DFT results

Within revTPSS, NaLa2TaO6 in P21/c (+2.4% biaxial strain in the (100) plane, other dimensions held) is found to have a calculated smallest direct gap of 4.229 eV.